Calculations on CoCu2 (space group I4/mmm) (+1.2% shear strain between [001] and [100]) with PET-OMat-S (machine-learned potential) yield a strain-induced change in total energy of 0.452 meV/atom and a τ of 1.050 GPa.
With DFT-LDA, we obtain for Cu3SbS3 (space group R3c, No. 161) a theoretical direct band gap of 1.147 eV. In experiments on Cu3SbS3 (I-43m), the band gap is 1.0 eV (approximate).